According to LDA on r2SCAN+rVV10 geometries, a free-standing rutile (P42/mnm) TiO2(110) slab with 6 cation layers (2×1 cell, bare, doped with 1 Zr for Ti per 38 Å² cell, dopants in the second cation layer) (remark: not checked against measurements) has a solution energy (taking up monoclinic ZrO2 and giving off rutile TiO2) of 0.562 eV per Zr and a vacuum-level step change ΔΔE_vac (doped minus undoped, dopant side minus opposite side) of 0.22 eV.